Computed values

compound; space group; system; method; remark; surface energy [J/m2]
ZnCsBr3(001); C2/m, No. 12; t_film = 5.8 Å; DFT-HSE06; -; 0.0
Zn5Hf4Sc(110); P4/mmm, No. 123; t_film = 4.6 Å; DFT-r2SCAN; -; 1.8
WSi2C3(100); I-4m2, No. 119; t_film = 4.7 Å; DFT-PBEsol; -; 2.0
BaAg2; P6/mmm; (11-20) surface, 9.6 Å film; mBEEF; doubtful: it includes the strain energy of another functional's geometry; 0.6